We ran r²SCAN on a (107)-oriented ZrGeSi surface in I4_1/amd and found that its surface energy γ is 1.47 J/m².
We ran r²SCAN on Ni4Ga3Ge in Im-3m and found that its crystallographic density D_x is 8.93 g/cm3, its formation energy ΔE_cp relative to the most competing phases is 99 meV/atom, its atomization energy per atom is 4.15 eV per atom and its DOS(E_F) is 0.39 per eV per atom.
When PbHg10TcTe4S8 in P1 is calculated with r²SCAN+rVV10, the shear modulus G is 10 GPa and the Young's modulus E is 26 GPa.
We ran HSE on ZrSnO3 in R-3 and found that its calculated direct gap E_g^dir is 4.05 eV.
When Y2Co3Al9 in Cmcm (elements: metals) is calculated with r²SCAN, the minimum swap energy ΔE_swap over pairs of unlike atoms is 1.33 eV.
When Ni5Be2Bi in P4/nmm is calculated with r²SCAN, the crystallographic density D_x is 8.64 g/cm3, the formation energy ΔE_cp relative to the most competing phases is 49 meV/atom, the atomization energy per atom is 4.33 eV per atom and the DOS(E_F) is 0.56 per eV per atom.
We ran r²SCAN on cubic sodium tungsten bronze Na3W4O12 in Im-3 and found that its shear modulus G is 111 GPa and its Young's modulus E is 269 GPa.
We ran r²SCAN+rVV10 on As2Se2S in C2/m and found that its crystallographic density D_x is 4.76 g/cm3, its formation energy ΔE_cp relative to the most competing phases is 36 meV/atom and its atomization energy per atom is 3.04 eV per atom.
We ran r²SCAN on a (100)-oriented FePd5 surface in Cmmm and found that its surface energy γ is 1.80 J/m².
When a (10-11)-oriented Pt4CuB2 surface in P-3m1 is calculated with r²SCAN, the work function φ is 5.10 eV.
We ran r²SCAN+U on Ca2MnSnO6 in P2_1/c and found that its volume per atom is 11.3 Å³ per atom.
When ZnSbO3F in P-1 is calculated with r²SCAN+rVV10, the crystallographic density D_x is 6.33 g/cm3, the formation energy ΔE_cp relative to the most competing phases is 30 meV/atom and the atomization energy per atom is 4.20 eV per atom.
We ran r²SCAN on a (010)-oriented ThB4O8 surface in Pnma and found that its surface energy γ is 0.91 J/m².
We ran r²SCAN on AuGaO2 in R-3m and found that its net spin moment is 0.00 μ_B/atom.
When NiMnF4 in P2_1/c is calculated with r²SCAN+U, the volume per atom is 11.0 Å³ per atom.
When H in an interstitial position (H_i) in hexagonal WC is calculated with r²SCAN, the binding energy (BE) of one additional H atom is -0.61 eV, the lattice volume expansion due to a single hydrogen interstitial is 2.2 Å³ and the change in total cell magnetisation on addition of one hydrogen atom is 0.00 μ_B.
We ran r²SCAN+rVV10 on InGa3(BO3)4 in R-3 and found that its crystallographic density D_x is 5.18 g/cm3, its formation energy ΔE_cp relative to the most competing phases is 3 meV/atom and its atomization energy per atom is 5.94 eV per atom.
We ran the study of doping limits (r²SCAN, against HSE06's band edges) on rock-salt LaP and found that its p-type pinning energy relative to the VBM is -0.43 eV and its n-type Fermi-level limit below E_C is -2.60 eV.
We ran r²SCAN+D4 on Th2HfTe6 in R-3 and found that its volume per atom is 37.5 Å³ per atom.
When a (031)-oriented Ba3In2As4 surface in Pnnm is calculated with learned potential, on a structure that it relaxed and DFT didn't, the machine-learning force field (MLFF) adsorption energy ΔE_ads of O at a geometry relaxed only with the MLFF is -0.33 eV, the machine-learning force field (MLFF) adsorption energy ΔE_ads of S at a geometry relaxed only with the MLFF is -1.24 eV and the E_ads(O) − E_ads(S) from an MLIP (MLIP-relaxed structure, no DFT relaxation) is 0.90 eV.
When a (010)-oriented CaCoSi2 surface in Pbcm is calculated with r²SCAN (remark: on (010), N next to Ca, H to Ca and Si), the dissociation barrier of adsorbed NH3 (r2SCAN) is 0.81 eV, the kinetic barrier to dissociative adsorption of NH3 gas with the r2SCAN meta-GGA is 0.05 eV, the r2SCAN energy of NH3 fragments coadsorbed on neighboring sites is -1.03 eV and the E_TS for NH3 dissociation in r2SCAN is 0.05 eV.
We ran r²SCAN on AlRuO4 in I4_1md and found that its volume per atom is 9.8 Å³ per atom.
When Mo2TcGe3Si3 in Cmme is calculated with r²SCAN, the bulk modulus is 184 GPa.
When LiBe2InTe4 in I-4 is calculated with HSE, the volume per atom is 27.0 Å³ per atom.